First-principles data

rev-vdW-DF2 run on HF adsorbed on a silicon-terminated TaSi2(10-12) slab precovered with 19.6 fluorine atoms per nm², in-plane cell area 1.53 nm² (remark: the surface itself rearranges; the layer rearranges into a lower form than its reference; the layer has a lower arrangement that the search missed; may include a further rebuilding of the surface) finished: d(F_ads–Si_surf), shortest = 1.96 Å, d_F–H of the adsorbed species = 0.98 Å